{"formula": "Mo-Pt compound MoPt3", "sg": "#194", "xc": "MACE-MPA-0 (machine-learned potential)", "remark": "without LO-TO splitting", "highest Γ-point phonon frequency [cm⁻¹]": 170}